in-plane diffusion of Cl in the Σ3 (111)/[1$\bar{1}$0] symmetric tilt GB of BCC Mo was studied in RPBE (remark: the same calculation in r2SCAN missed its lab check), where its energy difference between substitutional Cl and the most stable state of Cl there equals 0.00 eV and its ΔE of the Cl interstitial or interstitialcy vs. the most stable Cl configuration there equals 0.15 eV.
Within RPBE, in-plane diffusion of Cl in the Σ3 (111)/[1$\bar{1}$0] symmetric tilt GB of BCC W (remark: the same calculation in r2SCAN missed its lab check) is found to have an energy difference between substitutional Cl and the most stable state of Cl there of 0.16 eV and a ΔE of the Cl interstitial or interstitialcy vs. the most stable Cl configuration there of 0.00 eV.